DFT results

| Compound | Symmetry | Case | Functional | Result |
|---|---|---|---|---|
| MgO3V | Cmcm | +1.6% biaxial strain in the (100) plane | DFT-HSE06 | mean electron effective mass 2.05 electron masses |
| ordered Zn0.2Hg0.8S | P3m1 | - | PET-OMAD-S (machine-learned potential) | formation energy -0.29 eV per atom |